## 10H-ZnS [P63mc], +1.6% biaxial strain in the (0001) plane
MACE-MPA-0 (machine-learned potential) results
strain energy: 4.664 meV/atom
mean biaxial stress (tension positive): 2.245 GPa

## InScO3 [P3m1], -2.4% biaxial strain in the (11-20) plane
PBEsol results
strain energy: 8.878 meV/atom
mean biaxial stress (tension positive): -4.982 GPa

## hexagonal ordered W$_{0.5}$Mo$_{0.5}$SeTe [P$\bar{6}$m2, #187], (0001) in-plane biaxial strain of -2.25%, no out-of-plane cell relaxation
SevenNet-0+D3(BJ) (machine-learned potential) results
strain energy: 15.15 meV/atom
mean biaxial stress (tension positive): -5.121 GPa

## olivine LiMnPO$_4$, uniaxial [001] strain of -1.5%
PET-OMat-S (machine-learned potential) results
remark: not the ground state
strain energy: 1.053 meV/atom
longitudinal stress in uniaxial tension (+) or compression (−): -2.007 GPa

## monoclinic CoPt$_3$Ni$_4$Si$_8$ [Cm, #8], -1.5% [001] uniaxial strain, lateral dimensions fixed
SevenNet-0 (machine-learned potential) results
strain energy: 1.998 meV/atom
longitudinal stress in uniaxial tension (+) or compression (−): -3.223 GPa

## trigonal ordered Hf$_{0.5}$Zr$_{0.5}$S$_2$ [P$\bar{3}$m1, #164], +4.5% (0001) biaxial strain
SevenNet-l3i5+D3(BJ) (machine-learned potential) results
strain energy: 39.45 meV/atom
mean biaxial stress (tension positive): 6.055 GPa

## rhombohedral ScZnAlO$_4$ [R3m, #160], (0001) in-plane biaxial strain of +1.5%, no out-of-plane cell relaxation
PET-OMat-S (machine-learned potential) results
strain energy: 5.807 meV/atom
mean biaxial stress (tension positive): 5.387 GPa

## HfCoNiSi2 [I-4m2], +1.5% shear strain between [100] and [001]
PET-OMat-S (machine-learned potential) results
strain energy: 0.948 meV/atom
shear stress: 1.480 GPa